With r2SCAN, we obtain for intermetallic Ni₃Au₄ (No. 139) (spin-restricted) (remark: doubtful: it includes the strain energy of another functional's geometry) a total energy minus that of the run with ferromagnetic starting moments of 43.05 meV per Ni atom.
With LDA, we obtain for CsRbCdNiF₆ (No. 216) (spin-restricted) (remark: doubtful: it includes the strain energy of another functional's geometry) a total energy minus that of the run with ferromagnetic starting moments of 759.1 meV per Ni atom.
Calculations on Sn2NiF6 (P-3) (spins alternating (0001) planes) with HSE06 (remark: doubtful: it includes the strain energy of another functional's geometry) yield a total energy minus that of the run with ferromagnetic starting moments of 3.63 meV per Ni atom.
Calculations on intermetallic Ni₃Cd (No. 139) (spin-restricted) with WC (remark: doubtful: it includes the strain energy of another functional's geometry) yield a total energy minus that of the run with ferromagnetic starting moments of 7.87 meV per Ni atom.
Calculations on Ag₂NiGeSe₄ (No. 82) (magnetic moments reversed on every other (110) plane) with OFR2 (remark: doubtful: it includes the strain energy of another functional's geometry) yield a total energy minus that of the run with ferromagnetic starting moments of 10.14 meV per Ni atom.
Calculations on CsNiO2 (Cmcm) (no spin) with SCAN (remark: doubtful: it includes the strain energy of another functional's geometry) yield a total energy minus that of the run with ferromagnetic starting moments of 180.9 meV per Ni atom.
Calculations on Ni2ZrSnO6 (R3) (no spin) with r2SCAN yield a total energy minus that of the run with ferromagnetic starting moments of 1234 meV per Ni atom.
Calculations on intermetallic NiAg (No. 51) (magnetic moments reversed on every other (010) plane) with HSE06 (remark: doubtful: it includes the strain energy of another functional's geometry) yield a total energy minus that of the run with ferromagnetic starting moments of 10.72 meV per Ni atom.